formula, space group, case, method, result
Pt2Pd3, I4/mmm, -, DFT-PBEsol, DOS within ~0.4 eV of EF 1.620 states/eV per atom
NiPd₄La₂Sb₃, P4̄m2, "neutral lanthanum monovacancy (V_La), 30 atoms/cell", DFT-PBEsol, DOS within ~0.4 eV of EF 0.763 states/eV per atom
Pt₃RhCa₂Si₄, C222, "zinc atom occupying a silicon lattice site (Zn_Si) (site 3 of 3), 1 in every 12 substituted", hybrid DFT (HSE06), DOS within ~0.4 eV of EF 0.296 states/eV per atom
NiNbTaSi₂, Cm, -, r2SCAN+rVV10, DOS within ~0.4 eV of EF 0.285 states/eV per atom; mixing energy relative to Nb₂NiSi₂ and Ta₂NiSi₂ in the Immm structure -1.329 meV atom⁻¹
Sn₂Ru, I4/mcm, "arsenic atom occupying a tin lattice site (As_Sn), 1 in every 16 substituted", r2SCAN+SOC, DOS within ~0.4 eV of EF 0.576 states/eV per atom
1T'-WTe₂, P2₁/m, -, rVV10, DOS within ~0.4 eV of EF 0.286 states/eV per atom
MgSc5Ni6, Immm, -, hybrid DFT (HSE06), DOS within ~0.4 eV of EF 0.499 states/eV per atom
Sc₃Ca₄Li, Cmmm, -, r2SCAN-L, DOS within ~0.4 eV of EF 1.691 states/eV per atom